Simulation summary

Zr(NMe2)4 adsorbed on bare Ni(111), intact molecule, surface coverage 1.20 nm^-2 by r2SCAN+rVV10 -> shortest interfacial Zr-Ni bond, adsorbate Zr to substrate Ni 2.51 Å, shortest interfacial N-Ni bond, adsorbate N to substrate Ni 2.03 Å, largest Zr-N bond length change upon adsorption 0.189 Å, largest C-N bond length change upon adsorption 0.027 Å